Si in Fd-3m, Zr on Si's site at the Frank partial of interstitial type, Burgers vector 1/3⟨111⟩, line along ⟨110⟩, fault plane (111), core structure: 5/7 ring, with every atom fourfold, one defect per 15.4 Å of line
functional: HSE06 on r2SCAN geometries
remark: the same calculation in r2SCAN missed its lab check
E_b to the dislocation (q = 0, E_b > 0 attractive): 2.25 eV

amorphous 4:1:1 indium-gallium-zinc oxide, In atom (with a share of the trapped electrons; neighbours O at 2.15, 2.20, 2.26, 2.37 and 2.51 Å; nearest metal Ga at 2.81 Å; 1.71 Å from the defect) at an O vacancy with one H 2.6 Å away (charge -1; as H on metal; the missing O was bonded to 3 In and 1 Zn; the metals nearest to the vacant site are Ga at 1.7 Å, In at 1.7 Å, In at 2.5 Å, In at 2.9 Å and Zn at 3.2 Å)
functional: HSE06 ΔSCF on r2SCAN geometries
remark: not checked against measurements; a learned potential made the glass; metals trap two of the electrons, and in HSE06 such forms are almost never as stable as charge +1; without the cell's charged background, about 0.2 eV higher per unit of positive charge
In 3d core-level binding energy shift relative to the In average in the defect-free film: -0.37 eV

amorphous 1:3:2 indium-gallium-zinc oxide, Zn atom (bonded to 4 O; 3.29 Å from the defect) at an O vacancy (charge +2; the missing O was bonded to 3 Ga and 1 Zn; nearest metals Ga at 2.1 Å, Ga at 2.3 Å, Ga at 2.3 Å, Zn at 2.4 Å and Ga at 3.0 Å)
functional: r²SCAN
remark: not checked against measurements; a learned potential made the glass; without the cell's charged background, about 0.2 eV higher per unit of positive charge; with the core hole its sign may differ
Zn 1s XPS binding energy shift (initial-state approximation) referenced to the mean of all Zn sites in the defect-free film: 0.69 eV
initial-state chemical shift of the Zn 1s XPS binding energy from the same atom's defect-free value: 0.30 eV

Si(CH3)(OH)2–OSiH3 + HF2⁻(aq) (Si–O cleavage, low-k SiCOH cluster model), 2 further explicit waters, etchant at 1 mol/L, associative path
functional: ωB97M-V/C-PCM//B3LYP-D4
remark: this method missed its lab check
G(reactant complex) − G(separated reactants) at 25 °C: 11.5 kJ mol⁻¹
ΔG of TS1 for Si-F bond formation at 25 °C with respect to the separate reactants: 57.4 kJ mol⁻¹
ΔG of the adduct intermediate with respect to the separate reactants at 25 °C: 39.5 kJ mol⁻¹
ΔG(TS2, Si–O cleavage + H transfer) vs. separated reactants at 25 °C: 50.3 kJ mol⁻¹
ΔG_PC relative to isolated reactants (T = 25 °C): 10.4 kJ mol⁻¹

cluster of 4 palladium atoms on an octahedrally coordinated (1T) SnS2 monolayer
functional: r2SCAN+rVV10
remark: this method missed its lab check; reactions weren't searched for, so a lower one may exist
energy of the surface-bond-breaking configuration relative to the lowest-energy intact configuration: -1.32 eV

single-layer AgBiP2S6 with the CuInP2S6 structure, relaxed from a polar start, dipole pointing up
functional: DFT-LDA
remark: not checked against measurements
VBM relative to the vacuum level above: -6.159 eV
conduction band minimum relative to the top vacuum level: -4.177 eV

the reaction Hf(MeCp)(NH)* → Hf(NH)* + (MeCp)* on Hf/N-terminated HfN(100)
functional: r2SCAN+rVV10//rev-vdW-DF2
remark: this method puts whole depositions too far uphill
reaction energy with each species adsorbed separately: 1.17 eV

one F atom on free-standing monolayer h-BN with a four-atom hole (one N and its three neighbours), at the transition state for passing through
functional: r2SCAN+rVV10
remark: bonds of the sheet break open
distance d from the membrane midplane: 0.01 Å
Bader effective charge of F: -0.84 e
magnetic moment of F inside the projector-augmented-wave sphere: 0.00 Bohr magnetons
nearest-neighbor distance from guest F to sheet B: 1.32 Å
maximum atomic displacement in the sheet: 1.20 Å
energy penalty for distortion of the host sheet: 3.44 eV

bare Ir(111), ordered monolayer of the amine C18H39N (R-NH2 → RNH2*, R = octadecyl), 5.24 molecules per nm², 1 per cell
functional: rev-vdW-DF2
remark: this kind of calculation missed its lab check
adlayer thickness from the outermost atom of the uncoated surface to that of the adsorbates, disregarding hydrogen: 24.9 Å

GaN(10-10) with one NH2 on each top Ga and one H on each top N, after 6.1 NH2 per nm² are replaced by Br, removal of one surface atom as GaBr3(g), 0.99 nm² cell
functional: r2SCAN+rVV10
remark: not checked against measurements; an upper bound
energy required for removal at the least strongly held site found, any ligands being taken from the surface: 4.98 eV

cubic yttria, Fe substitutional on Y (Fe_Y), on the 8a site with 6 O neighbours at a mean 2.28 Å
functional: r²SCAN
net atomic charge of Fe from Bader analysis, defect charge state +2: 1.98 e
net atomic charge of Fe from Bader analysis, defect charge state +1: 1.92 e
net atomic charge of Fe from Bader analysis, defect charge state 0: 1.86 e
net atomic charge of Fe from Bader analysis, defect charge state -1: 1.40 e
net atomic charge of Fe from Bader analysis, defect charge state -2: 0.80 e

amorphous Ga2O3, Ga atom (bonded to 6 O; to 5 O without the defect; 2.70 Å from the defect) at interstitial H (charge -1; as a hydroxyl; nearest metals Ga at 2.4 Å, Ga at 2.5 Å, Ga at 2.7 Å, Ga at 3.3 Å and Ga at 3.3 Å)
functional: r²SCAN
remark: not checked against measurements; a learned potential made the glass; metals trap two of the electrons; includes a lasting rearrangement of the glass; without the cell's charged background, about 0.2 eV higher per unit of positive charge; with the core hole its sign may differ
Ga 1s XPS binding energy shift (initial-state approximation) referenced to the mean of all Ga sites in the defect-free film: -0.22 eV
initial-state chemical shift of the Ga 1s XPS binding energy from the same atom's defect-free value: -0.44 eV